DFT results

| Crystal | Symmetry | System | Method | Theoretical max. energy gap near E_F [eV] | Theoretical ε(lowest unoccupied) − ε(highest occupied) [eV] |
|---|---|---|---|---|---|
| HfTiPt2Se8 | - | sheet | HSE | 1.397 | 1.397 |
| Cd5Hg2ZnS8 | Cm, #8 | neutral antisite Zn on the Hg sublattice (Zn(Hg)) (site 2 of 2), cell size N_atoms = 48 | HSE | 1.857 | 1.857 |